DFT results

pristine (100) surface of TiN, bis(ethylcyclopentadienyl)ruthenium adsorbed on a full inhibitor layer of butylamine (bound by BuNH2 → C4H10N* + ½ H2; 5.6 per nm²), less one molecule per cell,, simulation cell cross-section 1.78 nm² / optB88-vdW//r²SCAN+rVV10 (remark: not checked against measurements) / molecular adsorption energy (negative if bound) -1.14 eV
a-Si3N4 with 4.3 NH2/nm² and 4.3 NH/nm², tetrakis(ethylmethylamido)hafnium adsorbed on a full inhibitor layer of acetic acid (bound by AcOH + NH2* → C2H3O2* + NH3; 4.3 per nm²), less one molecule per cell,, simulation cell cross-section 1.16 nm² / r²SCAN+rVV10 (remark: not checked against measurements; crowded by its periodic images; one patch of a glass that a learned potential made; the slab has a lower form) / molecular adsorption energy (negative if bound) -1.21 eV
bare (100)-oriented Ge surface reconstructed into a p(2×2) pattern of tilted dimers, GeH4 adsorbed, simulation cell cross-section 1.28 nm² / rev-vdW-DF2//r²SCAN+rVV10 (remark: this method missed its lab check on desorption) / molecular adsorption energy (negative if bound) -0.29 eV
F-terminated amorphous HfO2 (6.7 F nm⁻²), butanethiol adsorbed, simulation cell cross-section 1.19 nm² / r²SCAN+rVV10 (remark: not checked against measurements; includes a rearrangement of the surface; one patch of a glass that a learned potential made; the slab has a lower form) / molecular adsorption energy (negative if bound) -1.41 eV
amorphous SiO2 with 4.1 OH/nm², MoO2Br2 adsorbed on a full inhibitor layer of bis(dimethylamino)dimethylsilane (bound by SiMe2(NMe2)2 + H* → SiC4H12N* + C2H7N; 2.1 per nm²), simulation cell cross-section 1.45 nm² / optB88-vdW//r²SCAN+rVV10 (remark: not checked against measurements; one patch of a glass that a learned potential made; the slab has a lower form) / molecular adsorption energy (negative if bound) -0.83 eV
bare Cu(111), methanethiol adsorbed, 0.88 nm² cell / RPBE//r²SCAN+rVV10 (remark: not checked against measurements) / molecular adsorption energy (negative if bound) -0.01 eV
amorphous Al2O3 with 7.2 OH/nm², Mo(CO)6 adsorbed on a full inhibitor layer of butylamine (bound by BuNH2 + OH* → C4H10N* + H2O; 3.6 per nm²), less one molecule per cell,, simulation cell cross-section 1.11 nm² / optB88-vdW//r²SCAN+rVV10 (remark: not checked against measurements; one patch of a glass that a learned potential made; the slab has a lower form) / molecular adsorption energy (negative if bound) -0.86 eV
bare Ru(0001) surface, benzotriazole adsorbed, simulation cell cross-section 1.01 nm² / RPBE//r²SCAN+rVV10 (remark: not checked against measurements) / molecular adsorption energy (negative if bound) -0.21 eV
(2×1)-reconstructed Si0.5Ge0.5(100) with each dimer atom capped by one Cl, SiH2Cl2 adsorbed, simulation cell cross-section 1.22 nm² / rev-vdW-DF2//r²SCAN+rVV10 (remark: not checked against measurements; one random arrangement of the alloy) / molecular adsorption energy (negative if bound) -0.23 eV
bare Mo(110) surface, bis(cyclopentadienyl)dihydridomolybdenum adsorbed on a full inhibitor layer of bis(dimethylamino)dimethylsilane (bound by SiMe2(NMe2)2 → SiC6H17N2* + ½ H2; 2.0 per nm²), simulation cell cross-section 1.54 nm² / rev-vdW-DF2//r²SCAN+rVV10 (remark: not checked against measurements) / molecular adsorption energy (negative if bound) -0.62 eV
hydroxylated monoclinic ZrO2(-111) facet bearing 4.5 bridging OH groups per square nanometer, bis(ethylcyclopentadienyl)ruthenium adsorbed, simulation cell cross-section 1.33 nm² / ωB97M-V//r²SCAN+rVV10 (remark: not checked against measurements) / molecular adsorption energy (negative if bound) -1.19 eV
amorphous WO3 with an OH density of 4.1 nm⁻², as a model of native W oxide, bis(ethylcyclopentadienyl)ruthenium adsorbed on a full inhibitor layer of bis(dimethylamino)dimethylsilane (bound by SiMe2(NMe2)2 + 2 H* → SiC4H13N* + C2H7N; 2.0 per nm²), simulation cell cross-section 1.46 nm² / optB88-vdW//r²SCAN+rVV10 (remark: not checked against measurements; one patch of a glass that a learned potential made) / molecular adsorption energy (negative if bound) -1.04 eV